DFT results

Formula; Case; Functional; Remark; Result
a free-standing (010) film of 6 cation layers cut from polar orthorhombic (Pca21) HfO2; polar axis c, 2×1 cell, bare, doped with 1 La for Hf and 1 interstitial H per 53 Å² cell, dopants in the second cation layer at the face with the higher vacuum level before doping; r2SCAN+rVV10; not checked against measurements; "⟨ECoN⟩ of La 6.5; mean La bond distance 2.419 angstrom; mean La Bader charge 2.17 e; closest La···H contact distance 3.06 angstrom; average bond vector change in regions remote from the dopants 0.02 angstrom"
free-standing ZrO₂ slab (parent phase: monoclinic P21/c, orientation: (1̄11), cation layers: 6); 2×1 cell, bare, 2 La on Zr sites and 1 O vacancy per 89 Å² cell, dopants in the outermost cation layer; r2SCAN+rVV10; not checked against measurements; "⟨ECoN⟩ of La 5.45; mean La bond distance 2.376 angstrom; mean La Bader charge 2.15 e; nearest-neighbor La–La distance 3.87 angstrom; minimum distance between La and the oxygen vacancy 2.07 angstrom; average bond vector change in regions remote from the dopants 0.00 angstrom"